crystal & space group & case & theory & remark & result \\
\hline
HfTi3N4 & Cmmm & - & LDA & - & modulus of rigidity 201 GPa; Young's modulus (Y) 495 GPa \\
spinel CdGa2O4 & Fd-3m & (100) surface & r2SCAN & - & surface energy σ 1.24 J/m^2 \\
Sc5GeTe5 & C2/m & (101) surface & r2SCAN+rVV10 & - & surface energy σ 0.64 J/m^2 \\
La28CoPd11 & Cm & isolated Co solute atom & r2SCAN & - & dopant solution energy -0.05 eV; dopant ΔH_sol at saturation 0.13 eV; volume change per dopant atom -6.8 Å^3; vacancy–solute binding energy Eb -0.14 eV \\
Eu2VO4(100) surface & I4/mmm & - & r2SCAN & - & work function Φ 2.28 eV \\
Ho5BeS4 & I4/m & - & r2SCAN+rVV10 & 83% if the elements aren't told apart & fractional area of the dominant set of symmetry-equivalent faces on the Wulff polyhedron 49 % \\
Zr2Fe3Ir & R-3m & - & r2SCAN & - & net magnetic moment μ 1.10 μB/atom \\
Ni3P2 & C2/m & - & r2SCAN & - & bulk modulus K 180 GPa \\
EuMg2Ag & Cmcm & - & r2SCAN & - & bulk modulus K 38 GPa \\
BaCu2SnSe4 & Ama2 & - & HSE06+D3 & - & ΔHf -0.89 eV/atom \\
Nb2O2F3 & C2/c & - & r2SCAN & the magnetic order is undecided & net magnetic moment μ 0.00 μB/atom \\
LiSrPd2As2(01-13) surface & P-3m1 & - & r2SCAN & - & surface energy σ 0.74 J/m^2 \\